Calculated properties

Al₂O₃/In₀.₅Ga₀.₅As(110), model's 2 Ga atoms bonded to three As and one H in the In0.5Ga0.5As in a stack by PBEsol on HSE06 geometries (remark: atoms' shifts narrowly missed their lab check; one small model of the interface; the alloy is an ordered stand-in) -> ⟨ΔEB⟩ of Ga 2p (initial state, zero at the mean line inside the In₀.₅Ga₀.₅As) -0.55 eV, min ΔEB(Ga 2p, initial state) relative to the In₀.₅Ga₀.₅As interior mean -0.59 eV, max ΔBE(Ga 2p), initial state only, vs. the mean line inside the In₀.₅Ga₀.₅As -0.50 eV
GaN/SiO₂ heterostructure formed on the polar surfaces of GaN, model's 12 Ga atoms bonded to three N and one O in the GaN in a stack by PBEsol on HSE06 geometries (remark: atoms' shifts narrowly missed their lab check; one small model of the interface) -> ⟨ΔEB⟩ of Ga 2p (initial state, zero at the mean line inside the GaN) -0.03 eV, min ΔEB(Ga 2p, initial state) relative to the GaN interior mean -0.49 eV, max ΔBE(Ga 2p), initial state only, vs. the mean line inside the GaN 0.50 eV
HfO2 on GaAs(110), model's 36 Ga atoms bonded to four As in the GaAs in a stack by PBEsol on HSE06 geometries (remark: atoms' shifts narrowly missed their lab check; one small model of the interface) -> ⟨ΔEB⟩ of Ga 2p (initial state, zero at the mean line inside the GaAs) -0.01 eV, min ΔEB(Ga 2p, initial state) relative to the GaAs interior mean -0.13 eV, max ΔBE(Ga 2p), initial state only, vs. the mean line inside the GaAs 0.14 eV
Al₂O₃/Al₀.₂₅Ga₀.₇₅N(0001), model's 45 Ga atoms bonded to four N in the Al0.25Ga0.75N in a stack by PBEsol on HSE06 geometries (remark: atoms' shifts narrowly missed their lab check; one small model of the interface; the glass has partly ordered) -> ⟨ΔEB⟩ of Ga 2p (initial state, zero at the mean line inside the Al₀.₂₅Ga₀.₇₅N) 0.00 eV, min ΔEB(Ga 2p, initial state) relative to the Al₀.₂₅Ga₀.₇₅N interior mean -0.19 eV, max ΔBE(Ga 2p), initial state only, vs. the mean line inside the Al₀.₂₅Ga₀.₇₅N 0.19 eV